rhombohedral Zn2Sc3GaO8 (R-3m)
functional: HSEsol
remark: doubtful: it includes the strain energy of another functional's geometry
mixing energy relative to ZnGa2O4 and ZnSc2O4 in the Fd-3m structure: 23.87 meV/atom